{"formula": "Zn/Ge co-doped zinc-blende GaN (25% Zn and 25% Ge, as fractions of cation sites)", "case": "0 GPa, Ga24Zn12Ge12N48 quasirandom supercell, single configuration", "xc": "r²SCAN+rVV10", "effective coordination of Ga atoms": 3.9, "average first-shell bond length of Ga [Å]": 1.939, "effective coordination of Ge atoms": 3.9, "average first-shell bond length of Ge [Å]": 1.874, "effective coordination of Zn atoms": 3.9, "average first-shell bond length of Zn [Å]": 2.007}
{"formula": "GaN in the flat-layer P6_3/mmc-type hexagonal structure (planarity imposed), with Ca on 25% and Nb on 12.5% of cation sites", "case": "0 GPa, Ga30Ca12Nb6N48 quasirandom supercell, single configuration", "xc": "r²SCAN+rVV10", "effective coordination of Ga atoms": 3.9, "average first-shell bond length of Ga [Å]": 2.001, "effective coordination of Nb atoms": 4.0, "average first-shell bond length of Nb [Å]": 1.998, "effective coordination of Ca atoms": 4.8, "average first-shell bond length of Ca [Å]": 2.292}